α-cristobalite SiO2(101) with 4.9 single silanols per nm², band of the O-H stretch of weakly hydrogen-bonded OH bonded to Si (one mode per cell) at the reacting site after the step Ga-O-H* + HfCl4 → Ga-O-HfCl3* + HCl (earlier: GaMe3 binds at O-H and loses Me as CH4, then H2O replaces the grafted group's Me with OH, releasing CH4 (twice)), 1.6 nm² cell by r²SCAN+rVV10 (remark: not checked against measurements; the product may have lower forms) -> infrared intensity (per cell, field normal to the surface) 20 km/mol